DFT results

At the rev-vdW-DF2 level, Hf substituting for one Si atom at a depth of 4.4 Å in Si-terminated tetragonal MoSi₂(112) (remark: this method missed its lab check on pure metals) shows a Hf-for-Si substitution energy vs. solid hafnium and silicon of 1.07 eV. At the RPBE on rescaled rev-vdW-DF2 geometries level, Mg in place of one Rh atom 5.2 Å below the Rh(110) surface (remark: the same calculation in rev-vdW-DF2 missed its lab check on pure metals) shows a Mg-for-Rh substitution energy vs. solid magnesium and rhodium of -0.81 eV. According to BEEF-vdW on rescaled rev-vdW-DF2 geometries, the Mo_Rh defect 2.3 Å beneath the Al/Rh-terminated (110) surface of RhAl (remark: the same calculation in rev-vdW-DF2 missed its lab check on pure metals) has a Mo-for-Rh substitution energy vs. solid molybdenum and rhodium of 2.83 eV and a segregation energy relative to the equivalent site 4.3 Å below the surface (negative if this site is favored) of 0.29 eV. At the RPBE on rescaled rev-vdW-DF2 geometries level, Mg in place of one Si atom in the top plane of the Si-terminated MnP-type RhSi(011) surface (indexed with b < a < c) (remark: the same calculation in rev-vdW-DF2 missed its lab check on pure metals) shows a Mg-for-Si substitution energy vs. solid magnesium and silicon of 0.49 eV and a segregation energy relative to the equivalent site 4.2 Å below the surface (negative if this site is favored) of -1.03 eV.